First-principles data

According to r2SCAN+rVV10, one N atom on free-standing monolayer h-BN with a four-atom hole (one N and its three neighbours) whose 6 rim atoms are replaced by O (remark: not checked against measurements) has a further energy gain over its best ordinary site (at a site where it displaces an atom of the sheet, at coarser settings) of 0.93 eV.